DFT results

With r2SCAN+rVV10, we obtain for C₈H₆O₄ [P-1] a distance to the next valence band of 0.08 eV.